Relaxed structures from a DFT study of these cases:
- C on Ga's site with added H near the interface of Si3N4 on the polar faces of GaN
- C on Ga's site near the interface of Si3N4 on the polar faces of GaN

They can include metastable forms and reference structures, such as a clean host or a free molecule. Learned potentials proposed many of the starting structures, and made any amorphous part.

A periodic cell (CGa74H21N146Si50, charge +2, net moment 1 μB), relaxed in r2SCAN:
292
Lattice="11.4786 0 0 -0.4415 11.4701 0 -0.2932 -0.2245 23.9293" pbc="T T T"
H 7.263 10.293 0.021
N 10.169 1.228 0.447
N 0.039 6.634 0.536
N 9.185 4.407 0.685
N 6.997 1.964 0.804
N 3.848 2.716 0.843
N 0.761 3.581 0.838
N 6.138 4.983 0.765
N 2.183 8.857 0.816
N 10.542 9.638 0.771
N 4.309 11.088 0.78
N 3.07 5.774 0.864
N 8.308 7.356 0.924
N 5.273 8.077 0.9
N 1.687 0.46 1.024
N 7.427 10.398 1.011
Ga 8.734 2.51 1.26
Ga 10.134 7.831 1.344
Ga 9.232 10.973 1.327
Ga 0.328 1.76 1.397
Ga 5.711 3.184 1.419
Ga 10.945 4.892 1.421
Ga 4.764 6.26 1.425
Ga 1.791 7.018 1.36
Ga 0.831 10.101 1.396
Ga 6.552 0.269 1.456
Ga 3.478 0.93 1.493
Ga 2.59 4.091 1.472
Ga 7.85 5.563 1.465
Ga 3.935 9.332 1.501
Ga 7.007 8.611 1.568
N 0.366 1.73 3.347
N 8.809 2.5 3.281
N 10.974 4.824 3.342
N 1.704 7.089 3.345
N 10.118 7.844 3.308
N 0.827 10.131 3.344
N 9.228 10.932 3.305
N 6.544 0.19 3.411
N 3.479 0.941 3.418
N 5.665 3.257 3.38
N 2.579 3.996 3.41
N 7.887 5.545 3.386
N 4.829 6.311 3.396
N 3.921 9.358 3.419
N 7.014 8.608 3.472
Ga 1.691 0.446 4.026
Ga 10.089 1.226 4.013
Ga 7.022 1.991 3.975
Ga 3.914 2.741 4.047
Ga 0.815 3.514 4.011
Ga 9.217 4.266 4.001
Ga 6.12 5.027 4.04
Ga 3.038 5.803 3.989
Ga -0.039 6.594 4.014
Ga 8.361 7.328 4.025
Ga 2.139 8.852 4.029
Ga 10.532 9.639 3.98
Ga 7.464 10.417 4.027
Ga 5.246 8.075 4.074
Ga 4.362 11.144 4.074
N 7.019 1.976 5.946
N 3.038 5.789 5.949
N 10.541 9.63 5.938
N 1.693 0.434 5.982
N 10.103 1.203 5.975
N 3.915 2.727 5.991
N 0.821 3.487 5.957
N 9.221 4.267 5.957
N 6.141 5.025 5.987
N -0.046 6.561 5.955
N 8.358 7.334 5.968
N 5.247 8.088 6.012
N 2.136 8.868 5.974
N 7.466 10.399 5.986
N 4.351 11.15 6.011
Ga 6.569 0.2 6.612
Ga 3.453 0.952 6.643
Ga 0.387 1.716 6.646
Ga 8.775 2.48 6.604
Ga 5.688 3.236 6.609
Ga 2.587 4.009 6.611
Ga 10.996 4.771 6.6
Ga 7.906 5.557 6.604
Ga 4.797 6.286 6.609
Ga 1.727 7.067 6.596
Ga 10.126 7.848 6.589
Ga 7.027 8.607 6.609
Ga 3.904 9.359 6.621
Ga 0.808 10.126 6.649
Ga 9.232 10.887 6.634
N 11.014 4.754 8.54
N 1.744 7.065 8.526
N 10.15 7.848 8.529
N 6.55 0.186 8.574
N 3.436 0.941 8.598
N 0.395 1.695 8.615
N 8.776 2.473 8.561
N 5.682 3.235 8.562
N 2.588 3.993 8.565
N 7.919 5.597 8.575
N 4.81 6.272 8.552
N 7.038 8.602 8.58
N 3.904 9.34 8.56
N 0.791 10.101 8.637
N 9.235 10.859 8.612
Ga 9.237 4.282 9.136
Ga 5.247 8.062 9.137
Ga 10.1 1.189 9.215
Ga 7.002 1.972 9.199
Ga 3.906 2.73 9.229
Ga 6.153 5.017 9.174
Ga 3.032 5.775 9.199
Ga -0.015 6.558 9.179
Ga 8.426 7.385 9.176
Ga 2.143 8.826 9.226
Ga 7.444 10.4 9.203
Ga 4.318 11.125 9.186
Ga 1.693 0.398 9.305
Ga 0.847 3.484 9.258
Ga 10.524 9.563 9.311
N -0.007 6.574 11.049
N 9.227 4.33 11.06
N 6.213 5.017 11.126
N 3.053 5.768 11.138
N 5.28 8.029 11.073
N 4.263 11.076 11.121
N 10.069 1.173 11.165
N 7.003 1.967 11.166
N 3.91 2.723 11.183
N 8.648 7.586 11.227
N 2.158 8.797 11.178
N 7.396 10.421 11.174
N 1.656 0.32 11.29
N 0.839 3.465 11.257
N 10.364 9.37 11.453
Ga 11.001 4.868 11.635
Ga 6.438 0.186 11.727
Ga 8.787 2.55 11.705
Ga 7.959 5.63 11.736
Ga 4.82 6.235 11.712
Ga 6.968 8.652 11.725
Ga 3.936 9.263 11.747
Ga 5.682 3.225 11.785
Ga 1.676 7.002 11.771
Ga 3.453 0.922 11.88
Ga 0.353 1.667 11.887
Ga 2.613 4.027 11.921
C 9.758 8.16 11.933
Ga 9.048 10.995 11.95
Ga 0.935 9.99 12.075
N 9.891 7.854 13.303
H 0.195 1.481 13.421
H 3.668 1.083 13.452
N 6.088 0.026 13.558
N 8.956 2.955 13.55
N 10.764 5.242 13.566
N 8.069 5.774 13.644
N 5.007 6.094 13.606
N 6.93 8.282 13.574
N 1.397 7.137 13.697
N 4.042 8.678 13.739
N 2.947 4.274 13.79
N 9.016 -0.015 13.949
N 5.573 3.137 13.875
H -0.028 4.608 14.022
N 1.544 9.791 13.973
H 6.542 3.39 14.104
Si 9.151 4.576 14.086
Si -0.223 6.873 14.139
Si 8.324 7.418 14.094
H 4.247 9.614 14.126
Si 5.456 7.602 14.2
H 0.423 2.681 14.411
Si 4.543 4.645 14.363
Si 2.377 8.321 14.483
H 9.313 10.97 14.519
Si 5.597 1.35 14.601
Si 6.942 11.197 14.628
Si 8.832 1.731 14.724
N 0.531 3.422 15.111
Si 2.161 3.906 15.249
N 7.258 1.389 15.293
Si 0.892 10.605 15.258
N 1.518 0.81 15.505
N 9.192 4.327 15.745
N 10.665 10.647 15.667
N 3.353 2.744 15.847
N 8.491 7.921 15.765
N 4.648 0.467 15.909
N 10.097 1.84 15.91
N -0.422 6.854 15.905
N 5.697 7.647 15.902
N 6.571 10.181 15.915
N 4.696 4.836 16.09
Si 10.612 3.465 16.158
N 2.804 8.037 16.162
Si -0.104 0.809 16.278
Si 3.013 1.183 16.284
H 9.037 5.114 16.364
N 1.94 5.271 16.362
Si 7.038 8.604 16.414
Si 9.794 7.614 16.851
Si 4.376 7.923 16.902
N 1.285 10.026 16.89
Si 5.258 10.866 16.921
Si 4.522 3.347 16.986
H 6.418 2.081 17.075
Si 0.483 5.788 17.087
Si 3.423 5.395 17.195
Si -0.368 10.202 17.293
N 4.243 9.573 17.525
N 11.074 4.235 17.583
Si 2.507 9.165 17.596
N 5.68 2.366 17.725
H 6.798 6.041 17.815
N 2.585 1.351 17.932
N 10.281 8.924 17.916
N -0.144 0.318 17.997
N 9.386 6.445 18.029
N 4.05 6.696 18.095
N 7.101 8.764 18.128
N 6.846 0.119 18.165
N 3.468 4.005 18.195
H 2.043 0.606 18.343
N 0.592 6.772 18.53
H 8.74 2.15 18.663
Si 7.923 5.992 18.763
Si 2.662 2.728 18.942
Si 7.371 10.36 18.867
Si 10.065 3.895 19.03
N 9.654 2.214 19.107
Si 5.911 1.274 19.15
N 8.357 4.433 19.317
Si 10.56 6.519 19.322
N 2.106 8.846 19.326
Si 10.359 0.686 19.407
N 8.974 10.675 19.493
Si 10.1 9.294 19.628
Si 6.502 8.119 19.7
Si 4.268 6.272 19.816
Si 1.592 7.264 19.91
N 4.977 -0.069 19.954
N 1.293 3.019 19.985
N 10.934 4.992 20.046
N 3.804 2.298 20.13
N 5.419 4.9 20.164
N 2.546 5.856 20.249
N 7.5 6.854 20.224
N 9.894 7.761 20.286
N 4.894 7.919 20.258
N 6.64 9.746 20.303
N 6.402 2.476 20.365
Si 7.114 4.046 20.423
N 2.137 0.31 20.513
Si 1.121 4.657 20.6
N -0.034 9.882 20.582
Si 1.715 10.053 20.576
Si 3.772 0.734 20.795
Si 4.896 3.365 20.753
Si 4.782 9.725 20.794
N 10.98 0.927 21.132
Si 1.121 1.585 21.054
H -0.396 10.698 21.091
Si 8.697 7.363 21.45
N 0.697 7.361 21.541
H 0.147 8.219 21.5
N 3.137 9.868 21.676
Si 7.265 10.083 21.904
N 8.362 0.278 22.152
N 7.361 4.307 22.168
N 0.775 4.816 22.313
N 8.218 8.739 22.307
N 4.517 3.632 22.416
N 9.55 6.021 22.353
N 5.537 10.133 22.4
H 7.558 0.814 22.5
N 4.067 0.925 22.48
Si 9.796 1.258 22.482
N 10.115 3.029 22.521
N 1.651 2.246 22.577
H 5.484 6.122 22.567
Si -0.162 6.231 22.632
Si 8.964 4.398 22.832
Si 5.787 4.726 22.941
Si 4.063 10.814 22.95
Si 3.441 2.401 23.047
Si 0.368 3.347 23.039
H 1.954 8.619 23.723
H 10.156 9.386 23.679
H 7.957 7.283 23.842
H 5.021 7.904 23.809

A periodic cell (CGa74H21N146Si50, charge +3), relaxed in r2SCAN:
292
Lattice="11.4786 0 0 -0.4415 11.4701 0 -0.2932 -0.2245 23.9293" pbc="T T T"
H 7.249 10.302 0.021
N 10.158 1.233 0.446
N 0.031 6.636 0.54
N 9.182 4.408 0.687
N 6.99 1.969 0.815
N 3.84 2.719 0.842
N 0.758 3.573 0.84
N 6.13 4.986 0.768
N 2.168 8.864 0.837
N 10.538 9.642 0.788
N 4.304 11.089 0.78
N 1.683 0.451 0.909
N 3.052 5.78 0.928
N 8.302 7.359 0.932
N 5.263 8.083 0.905
N 7.417 10.405 1.011
Ga 8.738 2.507 1.264
Ga 9.227 10.976 1.328
Ga 0.375 1.704 1.381
Ga 5.693 3.182 1.424
Ga 10.944 4.883 1.429
Ga 4.773 6.273 1.435
Ga 1.761 7.05 1.386
Ga 10.127 7.847 1.357
Ga 0.834 10.171 1.398
Ga 6.534 0.27 1.461
Ga 3.401 0.909 1.472
Ga 2.571 4.065 1.484
Ga 7.848 5.566 1.471
Ga 3.919 9.341 1.511
Ga 7 8.62 1.572
N 8.793 2.516 3.28
N 10.104 7.856 3.319
N 9.216 10.946 3.305
N 6.533 0.201 3.412
N 3.473 0.956 3.415
N 0.353 1.752 3.35
N 5.652 3.271 3.381
N 2.564 4.016 3.423
N 10.961 4.843 3.35
N 7.871 5.559 3.393
N 4.806 6.324 3.403
N 1.687 7.099 3.363
N 3.907 9.369 3.43
N 0.817 10.136 3.366
N 7.001 8.618 3.475
Ga 1.679 0.462 4.004
Ga 10.083 1.243 4.003
Ga 7.01 2.001 3.971
Ga 3.901 2.745 4.04
Ga 0.792 3.524 4.017
Ga 9.205 4.279 4.001
Ga 6.103 5.039 4.039
Ga 3.016 5.821 4.01
Ga -0.061 6.611 4.031
Ga 8.35 7.344 4.031
Ga 2.12 8.871 4.043
Ga 10.527 9.659 3.981
Ga 7.455 10.43 4.026
Ga 5.233 8.095 4.08
Ga 4.345 11.163 4.07
N 7.001 1.994 5.941
N 10.531 9.666 5.938
N 1.685 0.471 5.972
N 10.089 1.235 5.965
N 3.896 2.758 5.988
N 0.797 3.53 5.976
N 9.208 4.29 5.962
N 6.113 5.048 5.987
N 3.005 5.827 5.978
N -0.077 6.597 5.983
N 8.346 7.355 5.978
N 5.235 8.106 6.021
N 2.122 8.88 5.997
N 7.454 10.414 5.984
N 4.338 11.168 6.012
Ga 6.559 0.213 6.606
Ga 3.443 0.977 6.629
Ga 0.374 1.743 6.633
Ga 8.757 2.499 6.591
Ga 5.671 3.253 6.599
Ga 2.57 4.036 6.61
Ga 10.969 4.811 6.617
Ga 7.883 5.573 6.59
Ga 4.774 6.312 6.616
Ga 1.686 7.098 6.633
Ga 10.102 7.907 6.604
Ga 7.016 8.626 6.613
Ga 3.892 9.379 6.623
Ga 0.802 10.168 6.641
Ga 9.22 10.922 6.625
N 8.749 2.502 8.544
N 6.548 0.192 8.572
N 3.449 0.983 8.586
N 0.385 1.748 8.608
N 5.665 3.252 8.555
N 2.569 4.035 8.571
N 10.973 4.829 8.6
N 7.882 5.598 8.553
N 4.764 6.301 8.569
N 1.653 7.098 8.61
N 10.113 7.963 8.557
N 7.034 8.607 8.593
N 3.895 9.356 8.568
N 0.816 10.173 8.61
N 9.223 10.922 8.582
Ga 9.183 4.289 9.134
Ga 5.241 8.088 9.148
Ga 10.084 1.237 9.201
Ga 6.985 1.981 9.187
Ga 3.893 2.766 9.216
Ga 0.826 3.53 9.236
Ga 6.113 5.035 9.153
Ga 2.983 5.815 9.207
Ga -0.14 6.651 9.182
Ga 8.409 7.365 9.162
Ga 2.125 8.886 9.226
Ga 7.462 10.412 9.19
Ga 4.316 11.15 9.173
Ga 1.709 0.465 9.293
Ga 10.553 9.716 9.372
N 10.059 1.272 11.138
N 9.158 4.31 11.066
N 6.117 5.012 11.113
N 5.306 8.042 11.088
N 4.277 11.093 11.114
N 6.973 1.954 11.16
N 3.888 2.789 11.181
N 0.816 3.562 11.238
N 2.923 5.843 11.161
N -0.402 6.769 11.219
N 8.676 7.345 11.189
N 2.139 8.849 11.184
N 7.463 10.39 11.161
N 1.746 0.474 11.285
N 10.6 9.877 11.333
Ga 6.483 0.139 11.706
Ga 8.746 2.528 11.711
Ga 10.902 4.788 11.674
Ga 4.754 6.271 11.704
Ga 7.063 8.612 11.713
Ga 3.947 9.283 11.742
Ga 5.661 3.22 11.781
Ga 7.839 5.533 11.752
Ga 1.606 7.121 11.821
Ga 3.513 0.983 11.857
Ga 0.345 1.715 11.854
Ga 2.587 4.071 11.926
C 9.93 7.331 11.85
Ga 9.166 11.007 11.878
Ga 0.907 10.129 12.008
N 9.943 7.567 13.211
H 0.197 1.554 13.394
N 6.1 -0.051 13.53
H 3.89 1.162 13.461
N 8.929 2.924 13.561
N 10.784 5.129 13.591
N 4.98 6.088 13.596
N 6.958 8.241 13.559
N 8.043 5.715 13.661
N 1.41 7.106 13.728
N 4.055 8.67 13.736
N 2.947 4.25 13.808
N 9.023 -0.016 13.94
N 5.576 3.133 13.859
H -0.04 4.449 14.026
N 1.563 9.79 13.955
H 6.546 3.365 14.101
Si 9.124 4.52 14.116
Si 8.335 7.366 14.079
H 4.267 9.61 14.109
Si -0.181 6.743 14.193
Si 5.467 7.593 14.186
Si 4.563 4.625 14.356
Si 5.551 1.292 14.523
H 0.448 2.63 14.465
Si 2.391 8.333 14.48
H 9.319 10.959 14.489
Si 6.953 11.173 14.606
Si 8.817 1.688 14.721
N 0.541 3.378 15.161
Si 0.902 10.582 15.245
N 7.223 1.359 15.256
Si 2.16 3.89 15.278
N 1.518 0.791 15.492
N 8.529 7.903 15.739
N 10.677 10.616 15.665
N 9.194 4.302 15.776
N 4.641 0.437 15.89
N 10.084 1.811 15.916
N 3.349 2.73 15.859
N -0.407 6.793 15.931
N 5.719 7.626 15.89
N 6.588 10.159 15.903
N 4.714 4.814 16.083
Si 10.605 3.427 16.19
N 2.821 8.019 16.159
Si -0.109 0.781 16.269
Si 3.013 1.152 16.275
H 9.043 5.095 16.386
N 1.952 5.252 16.385
Si 7.063 8.586 16.397
Si 9.811 7.589 16.854
Si 4.398 7.907 16.893
N 1.303 10.012 16.885
Si 5.276 10.853 16.899
H 6.42 2.039 17.048
Si 4.543 3.327 16.978
Si 0.49 5.747 17.122
Si 3.45 5.385 17.195
Si -0.349 10.183 17.29
N 4.259 9.557 17.513
N 11.078 4.21 17.608
Si 2.522 9.15 17.595
N 5.686 2.325 17.705
H 6.811 6.017 17.816
N 2.587 1.336 17.923
N 10.301 8.901 17.913
N -0.134 0.298 17.994
N 9.396 6.434 18.042
N 4.073 6.683 18.091
N 7.121 8.745 18.117
N 6.853 0.099 18.154
N 3.491 3.986 18.187
H 2.018 0.604 18.323
N 0.6 6.75 18.546
H 8.753 2.131 18.655
Si 7.932 5.973 18.767
Si 2.669 2.711 18.937
Si 7.383 10.346 18.857
Si 5.916 1.25 19.143
N 9.66 2.195 19.111
Si 10.073 3.873 19.054
N 8.371 4.42 19.33
Si 10.569 6.504 19.338
N 2.116 8.834 19.322
Si 10.373 0.672 19.413
N 8.985 10.661 19.485
Si 10.108 9.289 19.618
Si 6.513 8.116 19.691
Si 4.283 6.268 19.816
N 4.985 -0.081 19.947
Si 1.604 7.256 19.915
N 1.302 3.014 19.973
N 3.821 2.286 20.111
N 10.947 4.981 20.061
N 5.432 4.891 20.151
N 7.515 6.852 20.222
N 6.406 2.468 20.345
N 2.563 5.85 20.252
N 9.89 7.757 20.292
N 4.907 7.911 20.253
N 6.65 9.739 20.294
Si 7.128 4.031 20.432
N 2.146 0.305 20.504
Si 1.139 4.646 20.612
N -0.027 9.869 20.575
Si 1.724 10.048 20.573
Si 3.78 0.726 20.793
Si 4.899 3.358 20.751
Si 4.789 9.72 20.796
N 10.99 0.917 21.135
Si 1.129 1.578 21.059
H -0.395 10.672 21.107
N 0.684 7.353 21.528
Si 8.696 7.354 21.47
H 0.162 8.229 21.503
N 3.143 9.862 21.668
Si 7.267 10.083 21.903
N 8.365 0.275 22.14
N 7.363 4.294 22.169
N 0.782 4.821 22.322
N 8.21 8.733 22.308
N 4.519 3.628 22.41
N 9.551 6.013 22.353
N 5.538 10.134 22.391
H 7.563 0.809 22.496
N 4.082 0.927 22.47
Si 9.803 1.25 22.501
N 1.671 2.277 22.55
N 10.123 3.027 22.516
H 5.49 6.113 22.555
Si -0.165 6.229 22.648
Si 8.968 4.387 22.841
Si 5.789 4.719 22.947
Si 3.436 2.395 23.05
Si 0.376 3.343 23.046
Si 4.061 10.814 22.959
H 1.938 8.637 23.745
H 10.173 9.401 23.696
H 7.95 7.287 23.85
H 5.01 7.912 23.814

A periodic cell (CGa74H21N146Si50, charge +3), relaxed in r2SCAN:
292
Lattice="11.4786 0 0 -0.4415 11.4701 0 -0.2932 -0.2245 23.9293" pbc="T T T"
H 7.264 10.285 0.025
N 10.163 1.228 0.446
N 0.035 6.63 0.537
N 9.185 4.402 0.685
N 6.997 1.96 0.814
N 3.846 2.711 0.843
N 0.764 3.567 0.838
N 6.136 4.977 0.769
N 2.176 8.856 0.83
N 10.543 9.634 0.785
N 4.307 11.087 0.782
N 1.69 0.441 0.906
N 3.061 5.769 0.923
N 8.307 7.35 0.932
N 5.271 8.075 0.902
N 7.424 10.396 1.015
Ga 8.744 2.497 1.267
Ga 9.235 10.967 1.331
Ga 0.381 1.694 1.377
Ga 5.7 3.172 1.426
Ga 10.947 4.873 1.427
Ga 4.782 6.263 1.433
Ga 1.77 7.04 1.376
Ga 10.133 7.838 1.355
Ga 0.84 10.16 1.394
Ga 6.54 0.261 1.461
Ga 3.406 0.902 1.476
Ga 2.578 4.054 1.482
Ga 7.854 5.556 1.473
Ga 3.927 9.334 1.505
Ga 7.007 8.61 1.574
N 0.361 1.727 3.347
N 8.804 2.494 3.282
N 10.972 4.817 3.345
N 10.114 7.835 3.316
N 9.226 10.926 3.309
N 6.543 0.185 3.414
N 3.479 0.937 3.418
N 5.663 3.252 3.384
N 2.578 3.993 3.416
N 7.883 5.539 3.391
N 4.824 6.305 3.397
N 1.704 7.079 3.352
N 3.919 9.353 3.423
N 0.823 10.116 3.361
N 7.012 8.602 3.477
Ga 1.687 0.437 4.009
Ga 10.094 1.221 4.009
Ga 7.022 1.984 3.977
Ga 3.912 2.724 4.045
Ga 0.807 3.497 4.008
Ga 9.214 4.258 4.001
Ga 6.118 5.019 4.042
Ga 3.034 5.796 3.998
Ga -0.045 6.586 4.016
Ga 8.359 7.323 4.028
Ga 2.132 8.854 4.03
Ga 10.535 9.634 3.983
Ga 7.465 10.414 4.028
Ga 5.242 8.076 4.076
Ga 4.355 11.145 4.071
N 7.018 1.972 5.949
N 10.537 9.623 5.945
N 1.692 0.429 5.981
N 10.101 1.199 5.976
N 3.914 2.723 5.994
N 0.822 3.482 5.959
N 9.22 4.262 5.959
N 6.139 5.021 5.989
N 3.038 5.782 5.955
N -0.046 6.554 5.958
N 8.356 7.329 5.973
N 5.245 8.081 6.015
N 2.136 8.859 5.98
N 7.464 10.394 5.988
N 4.35 11.144 6.013
Ga 6.566 0.194 6.609
Ga 3.449 0.945 6.637
Ga 0.388 1.707 6.639
Ga 8.775 2.473 6.602
Ga 5.686 3.23 6.607
Ga 2.586 4.002 6.61
Ga 10.996 4.764 6.595
Ga 7.905 5.552 6.602
Ga 4.797 6.281 6.609
Ga 1.727 7.062 6.595
Ga 10.125 7.844 6.587
Ga 7.026 8.603 6.605
Ga 3.903 9.354 6.619
Ga 0.807 10.123 6.642
Ga 9.23 10.884 6.63
N 11.015 4.746 8.539
N 1.748 7.059 8.529
N 10.152 7.84 8.533
N 6.55 0.182 8.576
N 3.436 0.937 8.598
N 0.396 1.689 8.616
N 8.776 2.469 8.563
N 5.682 3.231 8.565
N 2.588 3.988 8.569
N 7.92 5.593 8.578
N 4.81 6.267 8.557
N 7.037 8.599 8.581
N 3.904 9.335 8.562
N 0.791 10.096 8.639
N 9.234 10.856 8.613
Ga 9.237 4.277 9.131
Ga 5.246 8.059 9.132
Ga 10.101 1.186 9.209
Ga 7.004 1.968 9.193
Ga 3.907 2.723 9.223
Ga 6.154 5.013 9.169
Ga 3.033 5.769 9.196
Ga -0.013 6.548 9.165
Ga 8.424 7.383 9.166
Ga 2.143 8.822 9.22
Ga 7.444 10.397 9.195
Ga 4.318 11.122 9.179
Ga 1.694 0.394 9.3
Ga 0.847 3.475 9.253
Ga 10.523 9.562 9.297
N 0.037 6.529 11.032
N 9.229 4.329 11.06
N 6.219 5.015 11.129
N 3.064 5.758 11.144
N 5.279 8.025 11.074
N 4.264 11.072 11.12
N 10.072 1.176 11.164
N 7.005 1.964 11.166
N 3.914 2.718 11.186
N 8.652 7.594 11.236
N 2.156 8.791 11.179
N 7.398 10.418 11.172
N 1.659 0.316 11.296
N 0.846 3.453 11.263
N 10.359 9.369 11.459
Ga 11.004 4.849 11.635
Ga 6.44 0.183 11.716
Ga 8.788 2.55 11.7
Ga 7.964 5.63 11.732
Ga 4.829 6.232 11.707
Ga 6.961 8.656 11.722
Ga 3.934 9.261 11.737
Ga 5.687 3.223 11.771
Ga 1.692 6.997 11.768
Ga 3.457 0.916 11.876
Ga 0.355 1.659 11.891
Ga 2.618 4.016 11.903
C 9.731 8.191 11.948
Ga 9.044 11.004 11.943
Ga 0.934 9.989 12.069
N 9.886 7.859 13.309
H 0.189 1.481 13.427
H 3.692 1.089 13.453
N 8.953 2.957 13.55
N 6.097 0.02 13.553
N 10.755 5.248 13.564
N 8.059 5.774 13.646
N 4.999 6.095 13.609
N 6.926 8.284 13.575
N 1.401 7.125 13.7
N 4.038 8.677 13.74
N 2.962 4.262 13.803
N 9.022 -0.014 13.947
N 5.578 3.136 13.884
H -0.039 4.616 14.022
N 1.535 9.783 13.973
H 6.551 3.386 14.101
Si 9.143 4.577 14.085
Si -0.229 6.877 14.135
Si 8.317 7.416 14.097
H 4.244 9.615 14.118
Si 5.452 7.609 14.2
H 0.422 2.696 14.41
Si 4.569 4.641 14.37
Si 2.376 8.322 14.48
H 9.321 10.972 14.515
Si 5.612 1.347 14.584
Si 6.951 11.192 14.622
Si 8.837 1.729 14.719
N 0.524 3.437 15.111
N 7.262 1.385 15.288
Si 2.142 3.932 15.264
Si 0.887 10.604 15.254
N 1.519 0.812 15.497
N 9.185 4.334 15.747
N 10.662 10.654 15.668
N 8.487 7.921 15.768
N 4.651 0.49 15.9
N 10.097 1.847 15.91
N 3.325 2.773 15.866
N -0.424 6.861 15.905
N 5.695 7.65 15.903
N 6.569 10.184 15.914
N 4.708 4.842 16.096
Si 10.603 3.473 16.161
N 2.804 8.04 16.163
Si -0.105 0.815 16.277
Si 3.013 1.186 16.269
H 9.029 5.124 16.36
N 1.941 5.29 16.369
Si 7.037 8.607 16.415
Si 9.793 7.621 16.852
Si 4.377 7.932 16.902
N 1.281 10.03 16.887
Si 5.262 10.88 16.914
Si 4.534 3.36 16.99
H 6.429 2.091 17.077
Si 0.475 5.8 17.089
Si 3.429 5.411 17.197
Si -0.37 10.21 17.293
N 4.236 9.588 17.512
N 11.074 4.246 17.583
Si 2.501 9.172 17.598
N 5.679 2.364 17.719
H 6.802 6.045 17.815
N 2.59 1.357 17.921
N 10.279 8.932 17.918
N -0.139 0.326 17.998
N 9.391 6.457 18.039
N 4.054 6.707 18.097
N 7.1 8.772 18.128
N 6.841 0.125 18.162
N 3.471 4.011 18.19
H 2.014 0.624 18.311
N 0.592 6.781 18.531
H 8.745 2.156 18.663
Si 7.927 5.994 18.763
Si 2.662 2.728 18.941
Si 7.37 10.37 18.867
Si 10.07 3.899 19.033
N 9.659 2.222 19.104
Si 5.902 1.274 19.153
N 8.364 4.439 19.32
Si 10.566 6.524 19.331
N 2.106 8.854 19.324
Si 10.365 0.698 19.415
N 8.975 10.688 19.489
Si 10.096 9.312 19.624
Si 6.506 8.134 19.699
Si 4.274 6.283 19.819
N 4.977 -0.069 19.949
Si 1.595 7.272 19.905
N 1.296 3.026 19.973
N 10.944 4.999 20.048
N 3.822 2.298 20.107
N 5.424 4.907 20.152
N 2.552 5.865 20.249
N 7.511 6.87 20.222
N 9.884 7.774 20.292
N 4.9 7.926 20.258
N 6.643 9.758 20.303
N 6.404 2.484 20.352
Si 7.125 4.047 20.428
N 2.14 0.318 20.499
Si 1.129 4.66 20.607
N -0.036 9.885 20.582
Si 1.716 10.062 20.576
Si 3.774 0.738 20.794
Si 4.896 3.374 20.754
Si 4.782 9.734 20.8
N 10.985 0.93 21.133
Si 1.124 1.59 21.058
H -0.402 10.69 21.111
N 0.673 7.361 21.52
Si 8.692 7.366 21.472
H 0.153 8.238 21.502
N 3.133 9.873 21.671
Si 7.26 10.097 21.91
N 8.36 0.286 22.146
N 7.363 4.305 22.167
N 0.777 4.828 22.317
N 8.206 8.745 22.31
N 4.516 3.636 22.413
N 9.546 6.022 22.352
N 5.53 10.142 22.396
H 7.561 0.82 22.51
N 4.079 0.933 22.47
Si 9.8 1.256 22.504
N 1.672 2.285 22.548
N 10.124 3.033 22.517
H 5.49 6.116 22.566
Si -0.17 6.235 22.646
Si 8.968 4.391 22.84
Si 0.376 3.348 23.045
Si 5.79 4.721 22.951
Si 4.056 10.821 22.962
Si 3.436 2.399 23.052
H 1.946 8.632 23.738
H 10.175 9.393 23.694
H 5.021 7.903 23.811
H 7.953 7.273 23.85
